HSE06+D3(BJ) run on monoclinic C2H4Sb4 in Cc, #9, at 1.5 GPa finished: volume = 15.7 Å³ per atom
optB86b-vdW run on cubic Ti3Si in Fm-3m, #225 finished: bulk modulus = 137 GPa
PET-MAD-S 1.6 (machine-learned potential) run on Ir3Al in I4/mcm, +2% biaxial strain in the (001) plane, other dimensions held finished: energy relative to the unstrained cell = 19.95 meV/atom, mean in-plane stress, positive in tension = 10.85 GPa
PBEsol run on orthorhombic BaIrO2 in Cmcm, #63 finished: volume = 16.8 Å³ per atom
PBEsol run on tetragonal CdCrSi4O10 in P4/ncc, #130 finished: magnetic moment = 0.25 μB per atom
EAM (force field) run on rhombohedral Ta2W3Mo2 in R-3m, #166, -1% biaxial strain in the (0001) plane finished: energy relative to the unstrained cell = 4.663 meV/atom, mean in-plane stress, positive in tension = -4.596 GPa
r²SCAN run on AlGa2N2P in P3m1 (remark: doubtful: the result may have an error that comes from the set-up or the analysis) finished: mean distance from the Ga site to its first shell of neighbours = 2.082 Å
PET-OMat-S (machine-learned potential) run on trigonal Ir7Pd2 in P-31m, #162 finished: shear modulus (Hill average) = 145.1 GPa, Young's modulus (Hill average) = 372.5 GPa, elastic constant C11 = 502.4 GPa, elastic constant C12 = 194.6 GPa, elastic constant C13 = 165.1 GPa, elastic constant C33 = 524.0 GPa
GW (G0W0 from PBEsol) run on monoclinic C8H2Cl4O4 in C2/m, #12 finished: calculated band gap = 5.92 eV
HSE06 run on monoclinic Fe2CuPdTe8 in C2/m, #12 finished: calculated band gap = 0.00 eV
Stillinger-Weber (force field) run on Cd2Zn3S3Se2 in R3m, +2.4% uniaxial strain along [0001], other dimensions held finished: energy relative to the unstrained cell = 5.510 meV/atom, uniaxial stress, positive in tension = 3.142 GPa
PBEsol run on orthorhombic YbBr2 in Pnnm, #58 finished: elastic Debye temperature = 151.9 K
HSE06 run on FeSeO in P21/c finished: calculated band gap = 3.00 eV
PBEsol+DMFT run on tetragonal Ba2FeNi3P8 in P-4m2, #115 finished: calculated band gap = 0.00 eV
PBEsol run on trigonal Eu2YAl6Ge6 in P-31m, #162 finished: density of states within about 0.4 eV of the Fermi level = 0.924 states/eV per atom, spin polarisation near the Fermi level = 78.72 %, largest spin moment on one atom = 6.513 μB
r²SCAN run on rhombohedral AgNbN2 in R-3m, #166 finished: calculated smallest direct gap = 1.205 eV
LDA (VWN) run on trigonal WMo2Si2C5 in P3m1, #156 finished: density of states within about 0.2 eV of the Fermi level = 0.533 states/eV per atom
PBEsol run on tetragonal Nb8Ti in I4/mmm, #139, -1.2% biaxial strain in the (100) plane finished: volume = 17.2 Å³ per atom
PET-OMat-S (machine-learned potential) run on tetragonal Ba5Ga in P4/mmm, #123 finished: elastic constant C44 = 8.15 GPa, Poisson's ratio (Hill average) = 0.217, longitudinal speed of sound in a polycrystal = 2.309 km/s, transverse speed of sound in a polycrystal = 1.389 km/s, elastic Debye temperature = 121.3 K
r²SCAN run on CsRbAgP in P21/m finished: volume = 33.2 Å³ per atom
PET-OMat-S (machine-learned potential) run on rhombohedral NiSbSn in R-3m, #166 finished: lowest optical phonon at the zone centre (negative if imaginary) = 62.85 cm⁻¹
PBEsol+DMFT run on PrPtPdIn in P63mc (remark: 4f levels left out) finished: calculated band gap = 0.00 eV
PBEsol run on B-Ta2O5, -4.5% uniaxial strain along [100], other dimensions held finished: electron effective mass = 1.18 electron masses
PBEsol run on Li4Zn3 in I4/mmm finished: lowest optical phonon at the zone centre (negative if imaginary) = 55.48 cm⁻¹
PET-OMat-S (machine-learned potential) run on tetragonal Fe2CoPt in I4/mmm, #139 finished: formation energy = -0.10 eV per atom
PBEsol run on monoclinic CdHfSi2O7 in C2, #5 finished: volume = 12.3 Å³ per atom
HSE06 run on HfSnSSe3, nanosheet finished: ionization energy = 6.54 eV
HSE06@PBE run on orthorhombic PbSe in Cmcm, #63 finished: calculated smallest direct gap = 1.260 eV; vs measured: PbSe (rocksalt, Fm-3m): smallest direct gap = 0.29 eV (300 K, direct)
PBEsol run on trigonal Ni2CoAl3 in P3m1, #156 finished: density of states within about 0.2 eV of the Fermi level = 0.728 states/eV per atom, spin polarisation near the Fermi level = -39.04 %, shear modulus (Hill average) = 67.63 GPa, Young's modulus (Hill average) = 175.6 GPa, elastic constant C11 = 227.5 GPa, elastic constant C12 = 114.3 GPa
HSE06 run on monoclinic NaHg2InS4 in Cm, #8, on the lattice of AgHg2InS4 finished: onset of strong absorption (10 per μm) = 2.760 eV, reflectance at 589 nm = 19.75 %, refractive index at 589 nm = 2.557, extinction coefficient at 589 nm = 0.306, refractive index at 193 nm = 2.212, extinction coefficient at 193 nm = 0.973
r²SCAN run on K2AlF6 in P-3m1, at 5 GPa finished: volume = 12.3 Å³ per atom
PBEsol run on rhombohedral Ba2TlVO6 in R-3, #148 (remark: doubtful: the cell is unstable against strain in DFT) finished: elastic constant C11 = 141.1 GPa, elastic constant C12 = 182.2 GPa, elastic constant C13 = 102.9 GPa, elastic constant C33 = 218.2 GPa, elastic constant C44 = 32.69 GPa